Computed values

Q: What does HSE06 give for La₂LuScO₆ (P6̄m2)?
A: The V/N is 15.6 A^3/atom.

Q: What does PBEsol give for the (010) face of CoAsS (Pmn2₁) (t_film = 18.1 Å)?
A: The density of states within about 0.2 eV of the Fermi energy is 0.178 states/eV per atom.

Task: estimate the HSE06 result for TiPt₈ (I4/mmm).
Answer: formation enthalpy -0.54 eV atom⁻¹

Q: What does r2SCAN give for Mo substituting for Cu (site 1 of 2) in kesterite Cu2ZnSnSe4 (I-4) (1 in 8)?
A: The a-axis lattice constant is 5.740 Å, the lattice parameter c is 11.49 Å, the avg. dopant–NN distance (4 neighbors) is 2.429 Å and the relative change in mean atomic volume is 2.313 %.

Task: estimate the PBEsol result for the (100) face of GaMoO₄F (P4/nmm) (t_film = 13.6 Å).
Answer: theoretical direct band gap 3.111 eV

Task: estimate the HSE06 result for the (100) face of Sr₃Au₂In₇ (C2/m) (t_film = 15.0 Å) (remark: doubtful: it includes the strain energy of another functional's geometry).
Answer: surface energy σ 0.58 J/m2

Task: estimate the r2SCAN result for O substituting for N in Y5N (R-3m) (1 in 4).
Answer: density of states within about 0.4 eV of the Fermi energy 1.066 states/eV per atom

Q: What does r2SCAN give for Ga2AlInAs2Sb2 (C2/m)?
A: The crystal density is 5.026 g/cm3, the mean nearest-neighbour (NN) spacing is 2.569 Å, the a-axis lattice constant is 14.82 Å, the lattice parameter b is 8.521 Å, the lattice parameter c is 8.647 Å and the β angle of the conventional unit cell is 125.3 degrees.

Task: estimate the r2SCAN result for the Si(P) defect (site 2 of 2) in Al₆P₂As₃Sb (Pm) (substituted fraction x = 1/8).
Answer: a-axis lattice constant 5.735 Å, lattice parameter b 4.007 Å, lattice parameter c 12.09 Å, avg. dopant–NN distance (4 neighbors) 2.419 Å and relative change in mean atomic volume 0.497 %

Task: estimate the r2SCAN result for the (010) surface of TlNi3O6 (C2/m) (12.7 Å film).
Answer: net magnetic moment μ 0.10 Bohr magnetons per atom

Task: estimate the r2SCAN result for the (010) face of IrPTe (Pca2₁) (t_film = 18.2 Å).
Answer: EA 4.31 eV

Q: What does r2SCAN give for the V(Si)× defect (site 4 of 5) in Ta₃Si₅C₈ (Pm) (supercell size: 32 atoms)?
A: The mean outward displacement of first-shell atoms from the defect site is 0.213 Å and the maximum atomic displacement in the host lattice is 0.264 Å.

Q: What does HSE06 give for the (100) face of Ni₅In (Cmmm) (t_film = 5.5 Å) (remark: doubtful)?
A: The WF is 4.32 eV.

Task: estimate the r2SCAN result for the Al(In) defect (site 2 of 2) in Mg₁₂RhIn₃ (P4/mmm) (Al doping level: 16.7%).
Answer: density of states within about 0.4 eV of the Fermi energy 0.411 states/eV per atom

Task: estimate the HSE06 result for the Sb(Zn) defect in Ba₂ZnO₃ (C2/c) (substituted fraction x = 1/4).
Answer: theoretical widest band gap in the vicinity of the Fermi level 2.399 eV

Q: What does r2SCAN+SOC give for the Nb(Ta) defect (next to 2 Ir and 6 W) in Ta₄W₃Ir (Pmmm) (substituted fraction x = 1/16)?
A: The density of states within about 0.4 eV of the Fermi energy is 0.481 states/eV per atom.